Calculated properties

Q: What does r²SCAN+rVV10 with HSE06 band edges give for tetragonal AgAlSe$_2$(101) grown on InSe(0001) (P6$_3$/mmc)?
A: The valence offset (film less substrate) is -0.200 eV and the conduction offset (film less substrate) is 0.990 eV.

Task: estimate the r²SCAN+rVV10 with HSE06 band edges result for tetragonal MgH$_2$(100) grown on tetragonal SnO$_2$(110).
Answer: valence offset (film less substrate) 1.06 eV and conduction offset (film less substrate) 3.08 eV

Task: estimate the r²SCAN+rVV10 with HSE06 band edges result for cubic ScN(100) grown on cubic Na$_3$OCl(100).
Answer: valence offset (film less substrate) 3.00 eV and conduction offset (film less substrate) 0.258 eV

Q: What does r²SCAN+rVV10 with HSE06 band edges give for tetragonal BaHfN$_2$(001) grown on cubic InSb(100)?
A: The valence offset (film less substrate) is -0.854 eV and the conduction offset (film less substrate) is 1.20 eV.